DFT results

compound & space group & system & experimental value & functional & remark & result \\
\hline
cubic PdFe & Pm$\bar{3}$m & - & PdFe (CuAuI type, P4/mmm): ordered moment 2.85 μB (for Fe) & PBE & not the ground state & largest on-site spin moment 3.093 μB \\
Sr2SnTiO6 & Fm-3m & - & - & PET-OMat-S (machine-learned potential) & - & cell volume per atom 13 A^3/atom \\
hexagonal InAlO$_{3}$ & P6$_{3}$/mmc & - & - & PBE0@PBE & - & theoretical bandgap 4.7 eV \\
HfZr3Si4 & Pm & +1.2% shear strain between [100] and [010] & - & vdW-DF-cx & - & electronic density of states near the Fermi level (within about 0.2 eV) 0.254 states/eV per atom; E$_{strained}$ − E$_{unstrained}$ 0.636 meV atom⁻¹; shear stress τ 0.976 GPa \\